Task: estimate the PBEsol result for AgSb3Ta2 (P-4m2).
Answer: bulk modulus B 136 GPa